Computed values

formula & symmetry & system & method & electronic DOS in a window of about ±0.2 eV centered on the Fermi energy [states/eV per atom] \\
\hline
Hf$_5$Rh & C2/m, monoclinic & in the Ta$_5$Rh lattice & PBEsol & 1.142 \\